trigonal Ga₃Sc₂AlN₆ (101̄0) [P31m], film thickness 14.8 Å | DFT-PBEsol | computed band gap Eg 2.03 eV